First-principles data

The etch step (*N)2(*NH)Si(OH) + HF(g) + NH3(g) → (*N)2(*NH)SiF + H2O(g) + NH3(g) (HF replacing OH, with NH3 as the proton's relay) on β-Si3N4(0001) with 6.0 OH and 6.0 NH per nm² (1.50 nm² cell) was studied in rev-vdW-DF2//r2SCAN+rVV10 (remark: not checked against measurements; a proton is already shared or passed in the adsorbed state; the surface is metastable, as it has a lower form), where its energy of co-adsorption of both molecules prior to reaction (exothermic negative) equals -1.50 eV.
The etch step (*O)Si(OH)3 + H2O(g) + H2O(g) → *OH + H2O(g) + Si(OH)4(g) (H2O breaking the last Si-O back bond, with a second H2O as the proton's relay; once the site has reacted with 1 H2O) on α-quartz SiO2(0001) surface with 9.7 geminal OH groups per nm² (1.44 nm² surface cell) was studied in RPBE//r2SCAN+rVV10 (remark: not checked against measurements), where its energy of co-adsorption of both molecules prior to reaction (exothermic negative) equals -0.62 eV.
Within HSE06-D3(BJ)//r2SCAN+rVV10, the etch step (*Si)GeH2(OH) + HF(g) + H2O(g) → *SiH + GeH2F(OH)(g) + H2O(g) (HF breaking the last Ge-Si back bond, with H2O as the proton's relay) on Si(111):H (1 H per top Si) (1.15 nm² surface cell) (remark: not checked against measurements; the reference surface relaxed to a lower form) is found to have an energy of co-adsorption of both molecules prior to reaction (exothermic negative) of -0.93 eV, a ΔE_rxn with reactants and products at infinite separation of -0.01 eV, an adsorbed product complex energy with respect to the isolated reactants of -0.56 eV and an E(both gaseous products desorbed) − E(both adsorbed) of 0.56 eV.
The etch step *Ta + *OH + HF(g) + HF(g) → *Ta-F + HF(g) + H2O(g) (HF turning OH into H2O, with a second HF as the proton's relay) on Ta2O5 (amorphous, OH surface density 4.7/nm²) (at a site with one Ta that starts bonded to O at 1.88, O at 1.89, O at 1.90, O at 1.91 and O at 2.05 Å, 1.27 nm² cell) was studied in r2SCAN+rVV10 (remark: not checked against measurements; one patch of a glass that a learned potential made; the surface is metastable, as it has a lower form), where its energy of co-adsorption of both molecules prior to reaction (exothermic negative) equals -1.44 eV, its ΔE_rxn with reactants and products at infinite separation equals -0.41 eV, its E(separated products) − E(separated reactants) at the best site found equals -0.56 eV, its adsorbed product complex energy with respect to the isolated reactants equals -1.77 eV and its E(both gaseous products desorbed) − E(both adsorbed) equals 1.36 eV.
Within r2SCAN+rVV10, the etch step *In + *OH + HF(g) + H2O(g) → *In-F + H2O(g) + H2O(g) (HF turning OH into H2O, with H2O as the proton's relay) on hydroxylated bixbyite-type In2O3(111), 3.4 bridging OH/nm² (1.78 nm² surface cell) (remark: not checked against measurements) is found to have an energy of co-adsorption of both molecules prior to reaction (exothermic negative) of -1.79 eV, a ΔE_rxn with reactants and products at infinite separation of -0.41 eV and an adsorbed product complex energy with respect to the isolated reactants of -2.39 eV.
The etch step *GaF + *NH + HF(g) + H2O(g) → *GaF-F + *NH-H + H2O(g) (HF splitting its H-F bond over GaF and NH, with H2O as the proton's relay) on F/H-terminated GaN(10-10) (one F per surface Ga, one H per surface N) (0.99 nm² surface cell) was studied in r2SCAN+rVV10 (remark: not checked against measurements), where its energy of co-adsorption of both molecules prior to reaction (exothermic negative) equals -1.41 eV, its ΔE_rxn with reactants and products at infinite separation equals 0.71 eV, its adsorbed product complex energy with respect to the isolated reactants equals -0.15 eV and its desorption energy E_des of the volatile product equals 0.86 eV.
Within rev-vdW-DF2//r2SCAN+rVV10, the etch step (*Ge)2(*GeH)Si(OH) + HF(g) + HF(g) → (*Ge)(*GeH)SiF(OH) + *GeH + HF(g) (HF breaking the Si-Ge back bond, with a second HF as the proton's relay) on dimer-reconstructed (100) face of Si0.5Ge0.5 with OH bound to each dimer's silicon atom and H to its germanium partner, alternating sides along the row (1.22 nm² slab cell, reaction at the Si with starting bonds of 1.66 Å to O and 2.39, 2.39 and 2.46 Å to Ge, of which the 2.39 Å one is cleaved) (remark: not checked against measurements; one random arrangement of the alloy) is found to have an energy of co-adsorption of both molecules prior to reaction (exothermic negative) of -1.34 eV, a ΔE_rxn with reactants and products at infinite separation of -0.57 eV, an E(separated products) − E(separated reactants) at the best site found of -0.77 eV and an adsorbed product complex energy with respect to the isolated reactants of -0.89 eV.
The etch step (*C)Si(OH)3 + H2O(g) + H2O(g) → *CH + H2O(g) + Si(OH)4(g) (H2O breaking the last Si-C back bond, with a second H2O as the proton's relay; once the site has reacted with 2 H2O) on H/4H-SiC(0001) at a coverage of one H on every surface Si site (0.98 nm² surface cell) was studied in r2SCAN+rVV10 (remark: not checked against measurements; on the hexagonally stacked one of this polytype's two terraces), where its energy of co-adsorption of both molecules prior to reaction (exothermic negative) equals -1.17 eV.
Within rev-vdW-DF2//r2SCAN+rVV10, the etch step *TiF + *O + HF(g) + H2O(g) → *TiF-F + *O-H + H2O(g) (HF splitting its H-F bond over TiF and O, with H2O as the proton's relay) on fluorine-terminated (110) face of rutile TiO2 with 5.2 bridging and 5.2 singly coordinated F per nm² (1.15 nm² surface cell) (remark: not checked against measurements; sensitive to the slab's thickness; the surface is metastable, as it has a lower form) is found to have an E_ads of both molecules together before reaction (negative if bound) of -0.72 eV and a ΔE (separated reactants → separated products) of 0.73 eV.
Within r2SCAN+rVV10, the etch step (*Ge)2(*GeI)GeI + H2O(g) + H2O(g) → (*Ge)2(*GeI)Ge(OH) + HI(g) + H2O(g) (H2O replacing I, with a second H2O as the proton's relay) on Ge(100) 2×1 with both atoms of every dimer bearing one I (1.28 nm² surface cell) (remark: not checked against measurements) is found to have an E_ads of both molecules together before reaction (negative if bound) of -0.62 eV, a ΔE (separated reactants → separated products) of 0.68 eV, a final-state energy before desorption, relative to the separated reactants of 0.07 eV and an E_des,total (both gaseous products) of 0.61 eV.